Q: What does DFT (r2SCAN) give for KIrTeO6 (Imma)?
A: The largest on-site spin moment (sphere-integrated) is 0.68 μ_B and the energy difference E_non-AM − EAM between the most stable non-altermagnetic and altermagnetic orders is -1.6 meV per magnetic atom.

Experiment gives LaFeAsO (P4/nmm) an ordered moment of 0.63 μB (for Fe, neutron scattering).
Task: estimate the DFT (r2SCAN) result for tetragonal LaFeAsO.
Answer: largest on-site spin moment (sphere-integrated) 2.91 μ_B

Q: What does DFT (r2SCAN) give for Ti2V (P2_1/m)?
A: The largest on-site spin moment (sphere-integrated) is 1.68 μ_B.

Task: estimate the r2SCAN+U result for Ba2LaFeO6 (Fm-3m).
Answer: largest on-site spin moment (sphere-integrated) 2.80 μ_B